Computed values

1. thermal atomic layer deposition of Ru on Ru(0001) using [RuCl₂(CO)₃]2, O₃ and H₂, pulsed in that order, doses: 10 Pa for 2 s then 100 Pa for 10 s then 100 Pa for 10 s, with 5 s purges: a mean-field microkinetic model on optB88-vdW//rev-vdW-DF2 (worse than guessing on published processes) (remark: this model missed its lab check; the model has no sink for the precursor's carbon, so any that stays limits growth; no growth of Ru, with solid RuO2 favoured; that may be false, as this functional puts deposition too far uphill) net growth per cycle (GPC) of Ru at 100 °C 0.00 atoms/nm²